Computed values

Within RPBE, ordered Ga0.4Al0.6Sb (C2, monoclinic) is found to have a calculated Eg of 1.0 eV. Experimentally, Co (Fm-3m) has a mean surface energy of 2.282 J/m² (high temperature, near melting point). Within DFT-PBE, the (001) surface of cobalt (Fd-3m, cubic) (4.3 Å slab) (remark: doubtful: it includes the strain energy of another functional's geometry) is found to have a surface formation energy of 2.8 J m⁻². Within DFT (LDA), Br at the S position (next to 3 Mg and 3 Sn) in Mg2SnS3 (P-3m1, trigonal) (sublattice concentration 1/27) (remark: doubtful) is found to have a total spin moment per cell of 0.287 Bohr magnetons and a maximum local spin moment of 0.049 Bohr magnetons. The (11-20) surface of Pb5S2Se2Te (R-3m, rhombohedral) (8.6 Å slab) was studied in MACE-MPA-0 (machine-learned potential), where its surface formation energy equals 0.2 J m⁻².